According to B3LYP-D4/C-PCM, the first transition state in the aqueous oxidation of the Si-Ge bond of Si(GeH3)3-GeH3 (a cluster model of SiGe) by H2O2 with F⁻ (3 further explicit waters, etchant at 1 mol/L, its parts already together, multistep oxidation; at this point: Si-O forms and 2 H transfers) has a Si–Ge distance to the leaving group of 2.392 Å, an imaginary frequency (absolute value) of 107 cm⁻¹, a Si-O distance (forming bond) of 2.270 Å and a forming bond–leaving group bond angle of 85 °.

According to B3LYP-D4/C-PCM, the third transition state in the aqueous oxidation of the Si-Ge bond of SiH2(OH)-GeH3 (a cluster model of SiGe) by peracetic acid with HF (3 further explicit waters, etchant at 1 mol/L, its parts already together, multistep oxidation; at this point: Ge-O forms, Si-Ge breaks and O-O breaks) has a Si–Ge distance to the leaving group of 2.530 Å and an imaginary frequency (absolute value) of 291 cm⁻¹.

According to B3LYP-D4/C-PCM, the first transition state for Si-Ge bond breaking in aqueous etching of SiGe (cluster model SiH(GeH3)(OH)-GeH3, H2O attack assisted by H3PO4) (3 further explicit waters, etchant at 1 mol/L, direct path with no adduct; at this point: Si-O forms, Si-Ge breaks and H transfer) has a Si–Ge distance to the leaving group of 3.037 Å, an imaginary frequency (absolute value) of 72 cm⁻¹, a Si-O distance (forming bond) of 1.714 Å and a forming bond–leaving group bond angle of 174 °.